DFT-r2SCAN gives Na3Ca2TaO6 [Fddd] a 1D u_rms(Na) at 298 K of 0.107 Å, a 1D u_rms(Ca) at 298 K of 0.073 Å, a 1D u_rms(Ta) at 298 K of 0.059 Å and a 1D u_rms(O) at 298 K of 0.077 Å.
DFT-r2SCAN gives BaLa2In2O7 [P42/mnm] (at 300 K) a lattice thermal conductivity along the a axis of 2.4 W/m-K, a lattice thermal conductivity κl in the b direction of 2.4 W/m-K and a lattice thermal conductivity along [001] of 2.1 W/m-K.